{"formula": "Au4 Mg3 Y2", "sg": "#164", "xc": "GGA-PBEsol", "density of states within about 0.2 eV of the Fermi energy [states/eV per atom]": 0.559, "Voigt–Reuss–Hill shear modulus [GPa]": 14.88, "Young's modulus (Voigt–Reuss–Hill average) [GPa]": 42.03, "elastic modulus C11 [GPa]": 132.3, "elastic modulus C12 [GPa]": 64.35, "elastic modulus C13 [GPa]": 67.40}